DFT results

Crystal, Case, Functional, Remark, Reaction energy without zero-point or thermal corrections [eV], "Free energy change of the reaction at 200 °C, 1 bar of each gas [eV]", "Free energy change of the reaction at 300 °C, 1 bar of each gas [eV]", "Free energy change of the reaction at 400 °C, 1 bar of each gas [eV]"
reaction 3 MoO2F2(g) + 2 CH3CH2I(g) → Mo(s) + 2 MoOF3(g) + 4 CO(g) + 5 H2(g) + 2 I(g), -, rev-vdW-DF2, "this method missed its lab check, putting depositions too far uphill", 12.22, 5.98, 4.91, 3.84
the reaction Rh(MeCp)(chd)(g) + 24 HCOOH(g) → Rh(s) + 36 CO(g) + 39/2 H2(g) + 12 H2O(g), "chd: 1,3-cyclohexadiene", RPBE//rev-vdW-DF2, "this method missed its lab check, putting depositions too far uphill", 32.01, -2.85, -8.87, -14.90
reaction Ru(EtCp)(dmpd)(g) + 2 CH3OH(g) → Ru(s) + 7 C2H4(g) + 2 CO(g), "dmpd: 2,4-dimethylpentadienyl", r2SCAN+rVV10//rev-vdW-DF2, "this method missed its lab check, putting depositions too far uphill", 6.11, 0.79, -0.20, -1.17
reaction 4/3 Al(N(CH3)2)3(g) + 1/2 [RhCl(PF3)2]2(g) → RhAl(s) + 1/3 AlCl3(g) + 2 PF3(g) + 4 CH3NCH2(g) + 2 H2(g), -, RPBE//rev-vdW-DF2, "this method missed its lab check, putting depositions too far uphill", 2.48, -3.12, -4.10, -5.09
reaction 1/2 [IrCl3]2(g) + 3/2 HCHO(g) → Ir(s) + 3/2 CO(g) + 3 HCl(g), -, rev-vdW-DF2, "this method missed its lab check, putting depositions too far uphill", -1.29, -3.13, -3.46, -3.79